TiNF in Pmmn by a photodiode's simulation (drift-diffusion, with HSE06's gap and carriers and r2SCAN+rVV10's spectrum) (remark: for evenly absorbed light, since the calculation absorbs none) → saturation current density 4426.1 A/cm²